At the PBEsol level, a neutral vacant vanadium site (Va_{V}) (site 1 of 2) in TaNb₅V₂C₄ [Pm] (24-atom supercell) shows a DOS near E_F (about ±0.4 eV) of 0.551 states/eV per atom.

According to HSE12, a neutral vacant Se site (VSe) (site 2 of 2) in Sn₄S₃Se₂Te₃ [P3m1] (36-atom supercell) has a DOS near E_F (about ±0.4 eV) of 0.104 states/eV per atom.